| compound | space group | system | method | volume [Å³ per atom] |
|---|---|---|---|---|
| Mg₄Au₃In | P4/mmm, tetragonal | - | DFT-PBEsol | 18.3 |
| Ni2AgCu5 | Pmm2 | -1% uniaxial strain along [100] | HISS | 12.2 |